Calculated properties

1. silicon vacancy (V_Si) in the vicinity of the Si(110)-SiO<sub>2</sub> interface, depth 4.7 Å in Si (interface 1), site coordinated by 4 Si: TASK (remark: one site in one model; one charge is only metastable; a nearby site is lower; a lower state of another sort isn't counted; the same calculation in HSE06 missed its lab check) E<sub>t</sub> − E<sub>v</sub> (+2/+1), Si -0.52 eV, E<sub>t</sub> − E<sub>v</sub> (+1/0), Si -0.33 eV